Simulation summary

r2SCAN run on Y2ZnAl3 (P3m1, trigonal) finished: E_f = -0.5 eV per atom
HSE06 run on YInSc2B2N6 (Cm, monoclinic) finished: E_f = -0.9 eV per atom
PET-OMAD-S (machine-learned potential) run on RbI2 (I4/mmm, tetragonal) finished: E_f = -1.2 eV per atom
r2SCAN run on Y4AsTe3 (Cmmm) finished: E_f = -1.7 eV per atom
rVV10 run on H2Cl3 (Fdd2) finished: E_f = 0.0 eV per atom
PBEsol run on Ra2LaBiO6 (C2/m, monoclinic) finished: E_f = -2.4 eV per atom
MS-PBEl run on TiNbC2 (Pmm2, orthorhombic) finished: E_f = -0.1 eV per atom
r2SCAN+rVV10 run on GaPSiSe (P3m1, trigonal) finished: E_f = -0.4 eV per atom
PET-MAD-S 1.6 (machine-learned potential) run on V2MoPd (P4/mmm) finished: E_f = -0.2 eV per atom
PET-OMAD-S (machine-learned potential) run on AgBiSnS4 (Imma, orthorhombic) finished: E_f = -0.3 eV per atom
PBEsol run on Cd3ZnTeS3 (Pmm2) finished: E_f = -0.6 eV per atom
r2SCAN run on MgTa2C (R-3m, rhombohedral) finished: E_f = -0.3 eV per atom
PET-MAD-S 1.6 (machine-learned potential) run on TiTaWMo (Pmmm) finished: E_f = -0.1 eV per atom
PET-OMat-S (machine-learned potential) run on ZrAg5 (P4/mmm, tetragonal) finished: E_f = 0.0 eV per atom
SCAN+rVV10 run on MgVI4 (R-3m, rhombohedral) (remark: doubtful: it includes the strain energy of another functional's geometry) finished: E_f = -1.3 eV per atom
MACE-MPA-0 (machine-learned potential) run on LaZnGaAl2 (Imm2) finished: E_f = -0.5 eV per atom